DFT results

Task: estimate the PBE0@PBE result for GeSi<sub>2</sub>O<sub>6</sub> (C222).
Answer: calculated bandgap energy 6.98 eV

Q: What does MACE-MPA-0 (machine-learned potential) give for RuHfBa<sub>2</sub>O<sub>6</sub> (Fm-3m) (+1.5% strain applied along the [001] axis)?
A: The volume is 14.2 A^3/atom.